Simulation summary

Q: What does r2SCAN give for tungsten carbide (WC) [P-6m2] (WC prototype, [0001] tensile loading, all other stresses zero) (remark: past the first instability in r2SCAN)?
A: The strain perpendicular to both the pulling direction and [2-1-10] at 30% axial extension is -4.3 %, the strain perpendicular to both the pulling direction and [2-1-10] at 32.5% axial extension is -4.7 % and the strain perpendicular to both the pulling direction and [2-1-10] at 35% axial extension is -5.1 %.